First-principles data

4H-SiC (P63mc), Mg on Si's site next to interstitial H, on the quasi-cubic site of Si, net spin 2 μB at charge +1 and 1 μB at charge 0, in a metastable form at charge +1 / r2SCAN (remark: one charge would lose its carrier to a band; this method missed its lab check) / (+/0) donor level above the valence band 0.00 eV / (+/0) donor level below the conduction band 2.61 eV
ZrHfO₄ (#7), H at an interstitial site next to a W dopant on a Hf site, net magnetization 1 μB (q = +2), 2 μB (q = +1), metastable geometry for q = +2 / HISS (remark: the pair isn't bound at some charges; this method missed its lab check) / (2+/+) double donor level above the valence band 3.47 eV / (2+/+) double donor level below the conduction band 3.03 eV
Al₃YN₄ (#8), Cd dopant on an Al site, atomically ordered alloy, substitution at the 2a Wyckoff site, 4 neighbouring N atoms, average site–N distance 1.96 Å / DD-RSH-CAM (remark: a lower state may be missing; this method missed its lab check) / (+/0) donor level above the valence band 0.57 eV / (+/0) donor level below the conduction band 3.69 eV / (0/-) acceptor level above the valence band 1.14 eV / (0/-) acceptor level below the conduction band 3.12 eV
Ti atom dissolved interstitially in amorphous HfSiO₄, average of the lowest-energy sites of the cells / DD-PBE0 on r2SCAN geometries (remark: not checked against measurements; a learned potential made the glass) / (4+/3+) transition level above the valence band 2.99 eV